First-principles data

## gadolinium- and scandium-doped Pca2_1 HfO2 with the two dopants on 3.12% and 3.12% of the cation sites respectively and 1.56% of the O sites vacant for charge compensation, stress-free, one quasi-random Hf30GdScO63 cell, lowest unconstrained path found for polarization reversal in 32 formula units
HSE06 on r2SCAN+rVV10 geometries results
remark: not checked against measurements
barrier height for polarization switching: 58.4 meV per formula unit

## ZrO2 (polar orthorhombic, No. 29) doped with Gd and Nb on 6.25% and 6.25% of the cation sites respectively, stress-free, one quasi-random Zr28Gd2Nb2O64 cell, uniform polarization reversal with oxygen crossing the cation planes, through Pbcm
LDA results
remark: not checked against measurements
barrier height for polarization switching: 122.4 meV per formula unit
energy of the polarization-reversed state with respect to the starting state, for a fixed dopant arrangement: 0.6 meV per formula unit
Ps along c (ΔP/2): 66.0 μC/cm2

## polar o-phase of HfO2 (Pca2₁), (001) film at -1% biaxial strain, lowest unconstrained path found for polarization reversal in 32 formula units
LDA results
remark: not checked against measurements
barrier height for polarization switching: 35.6 meV per formula unit

## polar o-phase of ZrO2 (Pca2₁), (111) film at -2% biaxial strain, lowest unconstrained path found for polarization reversal in 32 formula units
HSE06 on r2SCAN+rVV10 geometries results
remark: not checked against measurements
barrier height for polarization switching: 28.8 meV per formula unit

## polar orthorhombic (Pca21) HfO2 with Sr on 3.12% of the cation sites and compensating vacancies on 1.56% of the O sites, (001) film at -3% biaxial strain, one quasi-random Hf31SrO63 cell, uniform polarization reversal through the tetragonal structure
r2SCAN results
remark: not checked against measurements
barrier height for polarization switching: 82.9 meV per formula unit
energy of the polarization-reversed state with respect to the starting state, for a fixed dopant arrangement: 40.6 meV per formula unit
Ps along c (ΔP/2): 55.6 μC/cm2

## wz-AlN:Ca,Si with 8.33% Ca and 8.33% Si as percentages of all cation sites, (0001) film at +3% biaxial strain, one quasi-random Al40Ca4Si4N48 cell, uniform polarization reversal through the layered hexagonal structure
HSE06 on r2SCAN+rVV10 geometries results
remark: not checked against measurements
barrier height for polarization switching: 252.5 meV per formula unit

## wurtzite-phase AlN in which 4.17% vacancies on the cation sublattice are compensated by 4.17% vacancies on the nitrogen sublattice, stress-free, Al46N46 cell, lowest unconstrained path found for polarization reversal in 48 formula units
HSE06 on r2SCAN+rVV10 geometries results
remark: not checked against measurements
barrier height for polarization switching: 49.5 meV per formula unit

## polar orthorhombic (Pca21) HfO2 with Ba on 3.12% of the cation sites and compensating vacancies on 1.56% of the O sites, stress-free, one quasi-random Hf31BaO63 cell, lowest unconstrained path found for polarization reversal in 32 formula units
HSE06 on r2SCAN+rVV10 geometries results
remark: not checked against measurements
barrier height for polarization switching: 64.6 meV per formula unit

## polar orthorhombic (Pca21) HfO2 with Ce on 6.25% of the cation sites, (111) film at 0% biaxial strain, one quasi-random Hf30Ce2O64 cell, lowest unconstrained path found for polarization reversal in 32 formula units
r2SCAN results
remark: not checked against measurements
barrier height for polarization switching: 60.7 meV per formula unit

## polar orthorhombic (Pca21) Hf0.5Zr0.5O2 with Zn on 6.25% of the cation sites and compensating vacancies on 3.12% of the O sites, stress-free, one quasi-random Hf15Zr15Zn2O62 cell, lowest unconstrained path found for polarization reversal in 32 formula units
HSE06 on r2SCAN+rVV10 geometries results
remark: not checked against measurements
barrier height for polarization switching: 23.3 meV per formula unit

## wurtzite AlN with In on 16.7% of the cation sites, (0001) film at -3% biaxial strain, one quasi-random Al40In8N48 cell, uniform polarization reversal through the layered hexagonal structure
r2SCAN results
remark: not checked against measurements
barrier height for polarization switching: 706.1 meV per formula unit
energy of the polarization-reversed state with respect to the starting state, for a fixed dopant arrangement: 0.5 meV per formula unit
Ps along c (ΔP/2): 144.3 μC/cm2

## Al-substituted polar orthorhombic ZrO2 with Al on 6.25% of cation sites and 1.56% of the O sites vacant to compensate it, (111) film at -1% biaxial strain, one quasi-random Zr30Al2O63 cell, uniform polarization reversal with oxygen crossing the cation planes, through Pbcm
r2SCAN+rVV10 results
remark: not checked against measurements; the polar phase is strongly distorted
barrier height for polarization switching: 121.1 meV per formula unit
energy of the polarization-reversed state with respect to the starting state, for a fixed dopant arrangement: 14.3 meV per formula unit
Ps along c (ΔP/2): 74.0 μC/cm2
Ps along the film normal: 43.8 μC/cm2

## Pca21-phase ZrO2 containing Ge on 12.5% of the cation sites, the dopants grouped on adjacent sites, stress-free, Zr28Ge4O64 cell, lowest unconstrained path found for polarization reversal in 32 formula units
PBEsol results
remark: not checked against measurements
barrier height for polarization switching: 7.7 meV per formula unit

## ZrO2 (polar orthorhombic, No. 29) doped with Lu and Ta on 3.12% and 3.12% of the cation sites respectively, stress-free, one quasi-random Zr30LuTaO64 cell, uniform polarization reversal with oxygen crossing the cation planes, through Pbcm
PBEsol results
remark: not checked against measurements
barrier height for polarization switching: 136.3 meV per formula unit
energy of the polarization-reversed state with respect to the starting state, for a fixed dopant arrangement: 0.0 meV per formula unit
Ps along c (ΔP/2): 66.4 μC/cm2

## polar orthorhombic (Pca21) ZrO2 with Si on 6.25% of the cation sites, (111) film at -1% biaxial strain, one quasi-random Zr30Si2O64 cell, uniform polarization reversal with oxygen crossing the cation planes, through Pbcm
HSE06 on r2SCAN+rVV10 geometries results
remark: not checked against measurements
barrier height for polarization switching: 179.4 meV per formula unit

## polar orthorhombic (Pca21) HfO2 with La on 6.25% of the cation sites and W on 3.12% of the cation sites, stress-free, one quasi-random Hf29La2WO64 cell, uniform polarization reversal through the tetragonal structure
r2SCAN results
remark: not checked against measurements
barrier height for polarization switching: 52.9 meV per formula unit
energy of the polarization-reversed state with respect to the starting state, for a fixed dopant arrangement: -10.3 meV per formula unit
Ps along c (ΔP/2): 49.1 μC/cm2